Calculated properties

harmonic transition-state theory on rev-vdW-DF2 predicts that the reaction Rh(cod)(Cp)* → Rh(Cp)* + cod* on Rh(111) precovered with 5.1 H per nm² (1.57 nm² cell, cod: 1,5-cyclooctadiene) (remark: this method missed its lab check on clean surfaces' barriers; DFT didn't follow the whole path; may be too fast, as any rise to the separated fragments isn't counted) has a log10 of the rate constant of the forward reaction in s⁻¹ at 200 °C of -2.1, a log10 of the rate constant of the forward reaction in s⁻¹ at 300 °C of 0.8 and a log10 of the rate constant of the forward reaction in s⁻¹ at 400 °C of 2.8.